Calculated properties

## La2CuGa4Al3 (C222), iron at the aluminum position (Fe_Al) (5-fold site), 1/9 substitution
HISS results
near-Fermi-level density of states (DOS, window half-width ≈ 0.4 eV): 0.209 states/eV per atom
spin polarisation of the electronic states near the Fermi level: 2.45 %
net spin magnetic moment per cell: 2.687 Bohr magnetons
maximum local spin moment: 2.805 Bohr magnetons